In the lab, unstrained GaP (phase not stated) shows a band gap of 2.24 eV (indirect, fundamental absorption edge). PBEsol predicts that GaP [F-43m] (on the lattice of InP) (remark: doubtful: so small a gap may close between the k-points) has a calculated VBM–CBM gap of 0.07 eV.
PBEsol predicts that Bi4PO4Cl [C2/m] has a formation energy per atom of -0.97 eV atom⁻¹.
PBEsol predicts that thortveitite-type magnesium pyrophosphate has a CBM effective mass of 0.46 m₀.
LDA gives Cd2CuGeO4 [Cm] (remark: doubtful: it includes the strain energy of another functional's geometry) a formation energy per atom of -1.02 eV atom⁻¹.